- amorphous In-Ga-Zn oxide (In:Ga:Zn = 4:1:1), O atom (bonded to 3 In; 2.94 Å from the defect) at an O vacancy (charge 0; the missing O was bonded to 4 In; nearest metals In at 1.6 Å, In at 2.0 Å, In at 2.2 Å, In at 2.6 Å and Ga at 3.7 Å): HSE06 on r²SCAN geometries (remark: such values missed their lab check; a learned potential made the glass; it may ionize in a larger cell) electric quadrupole coupling constant C_Q of the O-17 nucleus 5.26 MHz
- densified a-SiO₂, one H2 molecule: PBE0-D3(BJ) on r²SCAN+rVV10 geometries (remark: not checked against measurements; the glass is a bond-switching model) solution energy E_sol at the lowest-energy site (gas-phase reference, negative = bound, median over 5 simulation cells) -0.11 eV